Calculated properties

[r²SCAN+rVV10] monoclinic KAgZrTeSe2 (P2_1/m): electronic DOS at the Fermi energy = 0.029 per eV per atom
[r²SCAN] TaPd4Pt4 (I4/mmm): electronic DOS at the Fermi energy = 0.93 per eV per atom
[r²SCAN] monoclinic Ta2V3Mo4 (C2/m): electronic DOS at the Fermi energy = 0.87 per eV per atom
[r²SCAN+U] monoclinic Cs2NpV3F12 (C2/m): electronic DOS at the Fermi energy = 0.41 per eV per atom
[r²SCAN] hexagonal BaCu2In (P6_3/mmc): electronic DOS at the Fermi energy = 0.55 per eV per atom
[r²SCAN] orthorhombic La3PtGa10 (Pmmm): electronic DOS at the Fermi energy = 0.30 per eV per atom
[r²SCAN] TmPdGa2 (Cmcm): electronic DOS at the Fermi energy = 0.35 per eV per atom
[r²SCAN] tetragonal Sc2Pd2Au (P4/mbm): electronic DOS at the Fermi energy = 0.72 per eV per atom